Simulation summary

Within r2SCAN, GeInSe (space group R3̄m, #166) (carriers: electrons, per-atom: 0.05) is found to have a superconducting critical temperature Tc with 0.05 added electrons per atom in r2SCAN of 5.3 K, a superconducting critical temperature Tc at an electron doping of 0.05 per atom (anisotropic theory, r2SCAN) of 5.5 K, a r2SCAN electron-phonon coupling constant λ at a doping of 0.05 electrons per atom of 1.00 and an Allen-Dynes logarithmic average frequency ωln for n-type doping of 0.05 carriers per atom, calculated with r2SCAN of 6.7 meV. Within r2SCAN, SbSiTe₃ (space group R3̄, #148) (carriers: electrons, per-atom: 0.05) is found to have a superconducting critical temperature Tc with 0.05 added electrons per atom in r2SCAN of 9.8 K, a superconducting critical temperature Tc at an electron doping of 0.05 per atom (anisotropic theory, r2SCAN) of 10.1 K, a r2SCAN electron-phonon coupling constant λ at a doping of 0.05 electrons per atom of 1.59 and an Allen-Dynes logarithmic average frequency ωln for n-type doping of 0.05 carriers per atom, calculated with r2SCAN of 6.1 meV. AlReSi (space group P4/nmm, #129) (carriers: electrons, per-atom: 0.05) was studied in r2SCAN, where its superconducting critical temperature Tc with 0.05 added electrons per atom in r2SCAN equals 0.2 K, its superconducting critical temperature Tc at an electron doping of 0.05 per atom (anisotropic theory, r2SCAN) equals 0.2 K, its r2SCAN electron-phonon coupling constant λ at a doping of 0.05 electrons per atom equals 0.32 and its Allen-Dynes logarithmic average frequency ωln for n-type doping of 0.05 carriers per atom, calculated with r2SCAN equals 21.4 meV. Within r2SCAN, SbScSe₃ (space group R3m, #160) (carriers: electrons, per-atom: 0.05) is found to have a superconducting critical temperature Tc with 0.05 added electrons per atom in r2SCAN of 14.6 K, a superconducting critical temperature Tc at an electron doping of 0.05 per atom (anisotropic theory, r2SCAN) of 15.1 K, a r2SCAN electron-phonon coupling constant λ at a doping of 0.05 electrons per atom of 2.81 and an Allen-Dynes logarithmic average frequency ωln for n-type doping of 0.05 carriers per atom, calculated with r2SCAN of 5.2 meV. r-BS (space group R-3m) (carriers: electrons, per-atom: 0.05) was studied in r2SCAN, where its superconducting critical temperature Tc with 0.05 added electrons per atom in r2SCAN equals 8.7 K, its superconducting critical temperature Tc at an electron doping of 0.05 per atom (anisotropic theory, r2SCAN) equals 7.9 K, its r2SCAN electron-phonon coupling constant λ at a doping of 0.05 electrons per atom equals 0.73 and its Allen-Dynes logarithmic average frequency ωln for n-type doping of 0.05 carriers per atom, calculated with r2SCAN equals 22.5 meV. GeS₆Sn₂ (space group P3̄1m, #162) (carriers: electrons, per-atom: 0.05) was studied in r2SCAN, where its superconducting critical temperature Tc with 0.05 added electrons per atom in r2SCAN equals 6.5 K, its superconducting critical temperature Tc at an electron doping of 0.05 per atom (anisotropic theory, r2SCAN) equals 6.5 K, its r2SCAN electron-phonon coupling constant λ at a doping of 0.05 electrons per atom equals 0.67 and its Allen-Dynes logarithmic average frequency ωln for n-type doping of 0.05 carriers per atom, calculated with r2SCAN equals 18.5 meV.